DFT results

- hexagonal CsZnP (P-6m2, no. 187), ε_[1-100] = -1.6%, uniaxial: mTASK conduction-band effective mass 0.38 m_0
- monoclinic SbSe<sub>2</sub> (C2/m, no. 12), +2% equibiaxial strain in (001), other strain components zero: rVV10 conduction-band effective mass 0.14 m_0